Simulation summary

r2SCAN+rVV10 run on Sn2InSe4 (I-42d, No. 122) finished: real part of the relative permittivity at 633 nm = 11, optical dielectric constant (imaginary part, 633 nm) = 10